Task: estimate the r2SCAN result for the S-decorated Σ3(111)/[1-10] coherent twin GB in fcc-Rh (substitutional (Rh replaced), solute loading 5.33 atoms per nm²).
Answer: minimum S-Rh distance 2.31 angstrom, Bader charge of the S solute -0.34 e and GB expansion along the plane normal, referenced to the clean GB 0.06 angstrom